Computed values

Formula; Symmetry; Case; Theory; Remark; Smallest eigenvalue of the on-site force-constant matrix of Ta [eV/Å²]; on-site force constant of Ta along the intermediate principal axis [eV/Å²]; Largest eigenvalue of the on-site force-constant matrix of Ta [eV/Å²]
3C-CSi; F-43m; Ta(i), charge state +3; HSE; "from a small supercell, whose images affect the defect strongly; rough, as a distortion around the defect is nearly unstable"; 26.7; 43.0; 54.0